Simulation summary

rhombohedral Zr2Ir3Al2 (R-3m) was studied in optB88-vdW, where its density of states within about 0.2 eV of the Fermi level equals 0.276 states/eV per atom.